First-principles data

Task: estimate the r²SCAN on HSE06 geometries result for a vacant Zn site in wurtzite ZnO (charge -1, spin 1/2, about Cs symmetry, nucleus: Zn with 4 O at 1.89 to 2.02 Å, 5.18 Å from the atom with the most spin, mean of 2 alike).
Answer: ⁶⁷Zn quadrupolar coupling constant CQ -15.2 MHz and atomic spin population (Voronoi partitioning) 0.005 electrons